Formula  System  Functional  Remark  E_B(Zr 3d5/2) (adsorbate-free surface E_vac = 0, calibrated to one experimental line) [eV]
clean m-ZrO2(-111)  Zr atom (in C6H18N3Zr; bonded to 3 N, and to 3 O of the surface) of reacted Zr(NMe2)4 (split into C6H18N3Zr (on O and Zr) and C2H6N (on Zr)), adsorbed at a surface density of 0.75 × 10¹⁴ per cm²  PBEsol ΔSCF on r2SCAN+rVV10 geometries  its lab check passed, but had no case like this; its calibration, in a metal, may not carry over; other products may be lower; less sure for a transition metal in a compound  185.86
α-cristobalite SiO2(101) surface with 4.9 single silanol groups per nm²  Zr atom (bonded to 4 Br, and to 2 O of the surface) of intact adsorbed ZrBr4, adsorbed at a surface density of 0.61 × 10¹⁴ per cm²  r2SCAN ΔSCF on r2SCAN+rVV10 geometries  its lab check passed, but had no case like this; its calibration, in a metal, may not carry over; less sure for a transition metal in a compound  188.29